Relaxed structures from a DFT study of the gas-phase protolysis Rh(EtCp)(chd) + PH3 → Rh(PH2)(chd) + EtCpH; EtCpH: 1-ethylcyclopentadiene, chd: 1,3-cyclohexadiene

They can include metastable forms and fragments. Learned potentials proposed many of the starting structures.

A free molecule (6 C, 10 H, 1 P and 1 Rh atoms, singlet), relaxed in ωB97X-D3(BJ):
18
pbc="F F F"
Rh 1.028 0.152 -0.878
C 0.086 -1.508 -0.151
H 0.107 -2.446 -0.71
C 1.111 -1.187 0.813
H 1.982 -1.84 0.92
C 1.097 0.103 1.353
H 1.992 0.431 1.894
C -0.178 0.868 1.647
H -0.411 0.787 2.724
H 0.011 1.936 1.455
C -1.359 0.372 0.791
H -2.053 -0.239 1.395
H -1.942 1.224 0.412
C -0.874 -0.47 -0.378
H -1.595 -0.632 -1.185
P 0.56 1.101 -2.859
H -0.765 0.934 -3.324
H 1.203 0.416 -3.918

The products' complex (13 C, 20 H, 1 P and 1 Rh atoms, singlet), relaxed in ωB97X-D3(BJ):
35
pbc="F F F"
Rh 0.411 0.373 0.325
C -0.833 -2.979 -1.194
H -1.525 -3.516 -1.861
H -0.274 -3.736 -0.62
H -1.435 -2.391 -0.484
C 0.099 -2.072 -1.99
H -0.487 -1.399 -2.635
H 0.721 -2.678 -2.676
C 1.02 -1.23 -1.153
C 2.068 -0.312 -1.775
H 2.91 -0.89 -2.211
C 2.46 0.423 -0.506
H 3.087 1.316 -0.488
C 2.359 -0.488 0.573
H 2.843 -0.41 1.548
C 1.445 -1.528 0.164
H 1.107 -2.356 0.786
C -0.766 -0.161 2.025
H -0.703 -1.179 2.417
C 0.179 0.841 2.398
H 0.995 0.625 3.092
C 0.101 2.049 1.632
H 0.937 2.749 1.739
C -1.255 2.683 1.38
H -1.17 3.387 0.539
H -1.54 3.286 2.261
C -2.307 1.6 1.087
H -3.058 1.553 1.894
H -2.86 1.828 0.165
C -1.649 0.233 0.971
H -2.27 -0.553 0.529
P -0.172 1.73 -1.566
H -0.6 0.744 -2.495
H -1.509 2.113 -1.308
H 1.672 0.343 -2.563
